RPBE//r2SCAN+rVV10 run on pristine (100) surface of TiN, reaction AcOH → OAc* + H* (by O-H scission, with the H going to the surface's N; AcOH = acetic acid), A = 1.16 nm² per cell (remark: r2SCAN+rVV10 missed its lab check on barriers; its electronic state is in doubt; the saddle may be that of another motion) finished: activation barrier (from the adsorbed state) = 0.05 eV, transition-state energy (relative to the separated reactants) = -0.31 eV, largest barrier from a minimum on the path itself = 0.29 eV
HSE06-D3(BJ)//r2SCAN+rVV10 run on Si(100)-(2×1), with one H on each dimer atom, etch step (*Si)2(*SiH)SnF + HF(g) + H2O(g) → (*Si)(*SiH)SnF2 + *SiH + H2O(g) (HF breaking the Sn-Si back bond, with H2O as the proton's relay; Sn in place of the reacting Si atom), 1.18 nm² cell (remark: r2SCAN+rVV10 missed its lab check on barriers) finished: activation barrier (from the adsorbed state) = 1.80 eV, transition-state energy (relative to the separated reactants) = 0.77 eV, reverse barrier (from the adsorbed products) = 1.10 eV
rev-vdW-DF2//r2SCAN+rVV10 run on amorphous HfO2 with 6.7 OH per nm², reaction benzaldehyde → benzaldehyde* (bound by its C and its O), 1.19 nm² cell (remark: r2SCAN+rVV10 missed its lab check on barriers; one patch of a glass that a learned potential made) finished: activation barrier (from the adsorbed state) = 0.55 eV, transition-state energy (relative to the separated reactants) = -0.60 eV
RPBE//r2SCAN+rVV10 run on amorphous SiO₂ surface with a coverage of 4.1 OH/nm², etch step (*O)3SiF + Cl2(g) → (*O)2SiClF + *OCl (Cl2 breaking the Si-O back bond), Si center, neighbors before reaction F (1.58 Å), O (1.60 Å), O (1.61 Å) and O (1.63 Å), scission of the 1.63 Å bond, 1.45 nm² cell (remark: r2SCAN+rVV10 missed its lab check on barriers; a lower path may exist; one patch of a glass that a learned potential made; one site of one small amorphous model; the reference surface relaxed to a lower form; the surface is metastable, as it has a lower form) finished: activation barrier (from the adsorbed state) = 2.96 eV, transition-state energy (relative to the separated reactants) = 3.13 eV, reverse barrier = 2.29 eV, overall barrier (largest rise from any state to a later one) = 3.13 eV
optB88-vdW//r2SCAN+rVV10 run on amorphous Si₃N₄ with 4.3 NH₂ and 4.3 NH per 100 Å² of surface, reaction N-H* + HfCp2Me2 → N-Hf(C5H5)2Me* + CH4 (HfCp2Me2 = bis(cyclopentadienyl)dimethylhafnium), A = 1.16 nm² per cell (remark: r2SCAN+rVV10 missed its lab check on barriers; its edge-sharing tetrahedra may be unusually reactive; one patch of a glass that a learned potential made; the slab has a lower form) finished: activation barrier (from the adsorbed state) = 0.94 eV, transition-state energy (relative to the separated reactants) = -0.04 eV
rev-vdW-DF2//r2SCAN+rVV10 run on clean InN(11-20), reaction Zn (adatom) + In (top layer) → Zn (top layer) + In (adatom) (an adatom's exchange into the top layer), 1.40 nm² cell (remark: not checked against measurements) finished: activation barrier = 1.20 eV, reverse barrier = 1.66 eV
HSE06-D3(BJ)//r2SCAN+rVV10 run on NH₂/NH₃-terminated AlN(0001), with NH₂ on 3/4 and NH₃ on 1/4 of the topmost Al atoms, reaction NH2* + BuPO3H2 → O2P(OH)Bu* + NH3 (BuPO3H2 = butylphosphonic acid), A = 1.00 nm² per cell (remark: r2SCAN+rVV10 missed its lab check on barriers; a higher saddle may lie on the way; the polar slab has an unscreened field) finished: activation barrier (from the adsorbed state) = 2.85 eV, transition-state energy (relative to the separated reactants) = 1.79 eV
RPBE//r2SCAN+rVV10 run on otherwise clean GaAs(001)-c(4×4)α, reaction H2(g) + CH3* → H* + CH4(g) (exchange with a surface group; the molecule's H atom bonds to the surface group's C atom, and the rest of the molecule stays on the surface) at a surface Ga atom, a neighbouring As bears H, the dimer is the middle one of its block, 1.28 nm² cell (remark: not checked against measurements) finished: activation barrier (from the adsorbed state) = 2.03 eV, transition-state energy (relative to the separated reactants) = 2.02 eV, reverse barrier (from the adsorbed products) = 2.35 eV